DFT results

DyAgCu4 (space group F-43m) | LDA+U (remark: doubtful: the run may have ended in a false, metastable or unconverged electronic or spin state) | density of states within about 0.2 eV of the Fermi energy 1.150 states/eV per atom | spin polarization near the Fermi level -47.15 % | largest single-site spin moment (m_max) 4.421 Bohr magnetons
CsKMgPb (space group #40) | WC | density of states within about 0.2 eV of the Fermi energy 0.394 states/eV per atom
Ca2Ir3As4 (space group #99), uniaxial strain ε = +1.5% along [001] | MS2 (remark: doubtful) | density of states within about 0.2 eV of the Fermi energy 0.399 states/eV per atom
Zr4Pd5In (space group P4/mmm), +2% uniaxial strain along [110] | HISS | density of states within about 0.2 eV of the Fermi energy 0.607 states/eV per atom | ΔE vs. the undeformed cell 2.563 meV/atom | uniaxial normal stress (compression negative) 2.331 GPa
HfZrSbP (space group #187), in the unit cell of HfZrAsP | PBEsol | density of states within about 0.2 eV of the Fermi energy 0.205 states/eV per atom | GH 91.17 GPa | VRH-averaged elastic modulus E 234.7 GPa | elastic stiffness constant C11 250.4 GPa | elastic stiffness constant C12 130.5 GPa | elastic stiffness constant C13 154.8 GPa
CdMnSi (space group P4/nmm), on the lattice of MgMnSi | LDA | density of states within about 0.2 eV of the Fermi energy 0.543 states/eV per atom | spin polarization near the Fermi level -1.90 % | largest single-site spin moment (m_max) 1.764 Bohr magnetons
Y2Cu2Te (space group #187) | OFR2 | density of states within about 0.2 eV of the Fermi energy 0.617 states/eV per atom
Mn2MoN (space group #160), biaxially strained by +2% in the (11-20) plane | PBEsol | density of states within about 0.2 eV of the Fermi energy 1.041 states/eV per atom | Fermi velocity averaged over the Fermi surface 2.570 10⁵ m/s | spin polarization near the Fermi level -13.63 % | largest single-site spin moment (m_max) 1.212 Bohr magnetons | ΔE vs. the undeformed cell 10.96 meV/atom | average in-plane stress (tensile positive) 8.097 GPa